| formula | space group | case | theory | remark | result |
|---|---|---|---|---|---|
| La4PSeS2 | I-4m2 | - | DFT-PBEsol | - | longitudinal wave velocity of the polycrystalline aggregate 4.929 km/s; speed of sound (shear waves, polycrystal) 2.743 km/s; Debye temperature (elastic) 308.1 K |
| ScIr2In | P4/mmm | neutral In vacancy, 32-atom cell | DFT (r2SCAN) | - | density of states N(E) averaged over approximately EF ± 0.4 eV 0.376 states/eV per atom |
| InNiLi2 | F-43m | Ag on the Li site (next to 4 Li and 4 Ni), 1 of 16 replaced | DFT (r2SCAN) | - | density of states N(E) averaged over approximately EF ± 0.4 eV 0.439 states/eV per atom |
| NiSr2Ge | R3m | Al on the Ge site, 1 of 7 replaced | DFT (r2SCAN) | - | density of states N(E) averaged over approximately EF ± 0.4 eV 0.817 states/eV per atom |
| LaCs3I6 | P42/m | Se on the I site (5-fold site), 1 of 24 replaced | SevenNet-l3i5+D3(BJ) (machine-learned potential) | - | energy of substitution 1.49 eV |
| MgV2O6 | C2/m | Sn substituting for V, 1 in 12 | LDA+U | - | total spin magnetic moment of the cell 1 μB; maximum local spin moment 0.518 μB |
| BiRu2Sc | - | slab model of the (110) surface, roughly 9 angstroms thick | optPBE-vdW | - | vacuum work function 4.18 eV |
| In4CuAg2(1 0 0) surface | C2/m | 11.9 Å slab | r2SCAN+SOC | doubtful: it includes the strain energy of another functional's geometry | surface energy per unit area 0.79 J/m² |
| Zr3In | P63/mmc | (0001) surface, 10.3 Å film | vdW-DF3-opt2 | - | density of states N(E) averaged over approximately EF ± 0.2 eV 1.572 states/eV per atom |
| ordered PbSe0.75Te0.25 | P4/mmm | - | MS1 | - | computed largest energy gap near the Fermi level 0.298 eV; computed E_gap (HOMO-LUMO) 0.298 eV |
| PtSrBaGe(11-20) surface | R3m | 8.8 Å slab | hybrid DFT (HSE06) | - | density of states N(E) averaged over approximately EF ± 0.2 eV 0.695 states/eV per atom |
| NaGeP(11-20) surface | P63mc | 7.2 Å slab | HISS | doubtful: it includes the strain energy of another functional's geometry | surface energy per unit area 0.80 J/m² |
| IrRhB2O6 | R-3 | Pt on the Ir site, 1 of 4 replaced | r2SCAN+rVV10 | - | energy of substitution 1.54 eV |
| CaCs2ICl3 | Immm | - | hybrid DFT (HSE06) | - | mean nearest-neighbour (NN) separation for chlorine 2.732 Å |
| Ga2MoTi3(1 0 0) surface | Cmmm | 8.5 Å slab | DFT-PBEsol | - | vacuum work function 4.53 eV |
| Fe4TaHf | F-43m | neutral Ta monovacancy, supercell size: 24 atoms | DFT (r2SCAN) | doubtful | total spin magnetic moment of the cell 29.25 μB |